Calculated properties

* (001)-oriented Pt5Cu6Zn surface (space group Immm), t_film = 11.4 Å: hybrid DFT (HSE06) N(E) within ~0.2 eV of EF 0.360 states/eV per atom